Simulation summary

[r²SCAN] CrFe3Pd12 [#123]: plasma frequency = 4.11 eV, rms Fermi velocity = 3.73 ×10⁵ m/s, resistivity times mean free path = 15.0 ×10⁻¹⁶ Ω m², lowest plasma frequency = 3.87 eV, highest plasma frequency = 4.23 eV, resistivity times mean free path along best axis = 13.3 ×10⁻¹⁶ Ω m²
[r²SCAN] Na2LiCdF6 [#14]: other spins edge below the valence band top = 0.26 eV, other spins edge above the conduction band bottom = 5.94 eV
[r2SCAN+U] Ba6Co6O16F [#8]: field gradient Vzz (F) = -0.74 ×10²¹ V/m², field gradient's asymmetry (F) = 0.03
[r2SCAN+rVV10] C23H32O6 [#1]: bulk over shear modulus = 2.90, longitudinal sound speed = 4.15 km/s, transverse sound speed = 2.02 km/s, mean sound speed = 2.27 km/s, Debye temperature = 339 K, minimum lattice thermal conductivity = 1.1 W/(m K)
[HSE] CsAmPS4 [#11]: calculated least direct gap = 1.46 eV
[r2SCAN+rVV10] CsTl2InCl4 [#10]: nearest neighbours (Tl–Cl) = 3.16 Å, nearest neighbours (In–Cl) = 3.24 Å, nearest neighbours (Cs–Cl) = 3.33 Å
[r2SCAN+rVV10] Ba2BS6 [#14]: distance to the next valence band = 0.00 eV
[r²SCAN] Sr4Hf3IrO12 [#2]: electrons per atom (filled shells, Hf 5d) = 1.8, band centre from the Fermi level (filled shells, Hf 5d) = -4.53 eV, electrons per atom (filled shells, Ir 5d) = 6.7, band centre from the Fermi level (filled shells, Ir 5d) = -3.61 eV, electrons per atom (filled shells, O 2p) = 5.1, band centre from the Fermi level (filled shells, O 2p) = -3.64 eV
[r2SCAN+rVV10] Ba4Fe3Se10 [P21/c]: magnetic moment = 0.00 μB per atom
[r²SCAN] MgPdGa4 [#63]: states at the Fermi level per eV per atom of its element (Pd 4d) = 0.14, states at the Fermi level per eV per atom of its element (Ga 4s) = 0.067, states at the Fermi level per eV per atom of its element (Ga 4p) = 0.29
[r²SCAN] BiAl2SbO8 [#65]: electron mass (along a) = 0.20 m_e, electron mass (along c) = 0.29 m_e, electron mass (along b) = 0.35 m_e
[r2SCAN+rVV10] C2H6Br2SSe [#14]: energy above hull = 8 meV/atom, cohesive energy = 3.38 eV/atom, density = 2.81 g/cm³
[r²SCAN] SrSc4 [#139]: mean Bader basin volume (Sc) = 28.7 Å³, mean Bader basin volume (Sr) = 26.4 Å³
[r2SCAN+rVV10] Ra3Zr2S7 [#139]: volume = 27.5 Å³ per atom
[r²SCAN] NbNiPt6 [#69]: calculated band gap = 0.00 eV
[r²SCAN] TlPb2SbO6 [C2/c]: calculated least direct gap = 1.87 eV, calculated band gap with spin-orbit coupling = 1.38 eV